DFT results

* Si(100)-(2×1) with the dangling bond of every dimer atom saturated by one F, reacted GaEt3 (split into C4H10FGa (with F from the slab, with no bond to the surface) and C2H5 (on Si)), θ = 0.85 nm⁻²: r2SCAN on r2SCAN+rVV10 geometries (remark: other products may be lower) shift of the vacuum level by the adsorbate (relative to the adsorbate-free surface) -1.15 eV
* (101) face of alpha-cristobalite SiO2 carrying 4.9 hydroxyls per square nanometre as single silanols, Si atom (in SiH2; bonded to 2 H, and to O and Si of the surface) of reacted SiH2 (turned into H3OSi (with OH from the slab, on Si)), θ = 0.61 nm⁻²: r2SCAN+rVV10 (remark: other products may be lower) shortest bond length Si-H 1.48 Å, longest bond length Si-H 1.49 Å, bond length Si-O (to the surface) 1.66 Å, bond length Si-Si (to the surface) 2.35 Å, height above the adsorbate-free surface's top heavy atom 0.5 Å
* clean In0.5Ga0.5P (110) facet, reaction PH3(g) → PH2* + H* (dissociative adsorption; PH2 goes to the Ga atom and H to the P atom) at two bonded surface atoms (bare Ga and bare P), surface cell area 1.36 nm²: r2SCAN+rVV10 (remark: one random arrangement of the alloy) zero-point correction to the activation barrier (from the adsorbed state) -0.11 eV, zero-point correction to the transition-state energy (relative to the separated reactants) -0.04 eV, zero-point correction to the adsorption energy before reaction 0.07 eV, zero-point correction to the reaction energy (from the separated reactants to the product) 0.04 eV
* reaction cyclo[CH2CH2CH2CH2CH2]* → cyclo[CH2CH2CH2CH2CH]* + H* on Si-terminated hexagonal MoSi2(10-11): optB88-vdW//rev-vdW-DF2 (remark: the same calculation in rev-vdW-DF2 missed its lab check; the barrier may be too low, as DFT didn't follow the whole path) activation barrier from the adsorbed reactant 1.49 eV, energy of the transition state relative to the gas-phase reactant 0.96 eV
* single In atom on freestanding 1H-MoSe2 monolayer with one Se vacancy in the top Se layer, at the transition state for crossing the sheet: r2SCAN+rVV10 height above the sheet's mid-plane -1.13 Å, Bader charge of In 0.79 e, Hirshfeld moment of In 0.04 μB, net spin moment 1 μB, shortest In-Se distance 2.38 Å, shortest In-Mo distance 2.61 Å
* hexagonal molybdenum monophosphide (P-6m2, no. 187), point defect Cu(P), Δμ_i ≤ 0 and vacancy E_f ≥ 0 as the only bounds on the rich limits, no limits from other compounds: optB86b-vdW on r2SCAN geometries (remark: not checked against measurements) solution energy (Mo-rich, Cu from bulk Cu) 1.16 eV, solution energy (P-rich, Cu from bulk Cu) 2.53 eV
* beta-Si3N4 (P63/m), B on Si's site next to a vacancy of N, charge 0, on the N site with 3 Si at 1.73 Å, atom: Si with 3 N at 1.75 to 1.76 Å, 1.6 Å from the defect: PBEsol ΔSCF on r2SCAN geometries (remark: such values missed their lab check; the frozen core may make Si's shifts 10 to 20% too large) core-level Si 2p binding-energy shift (relative to the perfect crystal) -0.31 eV
* electron-induced heterolysis of gas-phase Rh(PH3) into the Rh anion and the PH3 cation: ωB97M-V//ωB97X-D3(BJ) (remark: not checked against measurements; an atom's spin-orbit lowering may be too small) thermochemical threshold energy at 0 K 10.75 eV